intermetallic Co3LiGa2 (P4/mmm); PBEsol; magnetization M 0.05 μB per atom
NaPt3O4 (sodium platinum oxide) (Pm-3n), carbon incorporated on the oxygen sublattice (C_O), substitution level 1/16; r2SCAN+D3(BJ)-ATM; substitution energy E_sub 2.69 eV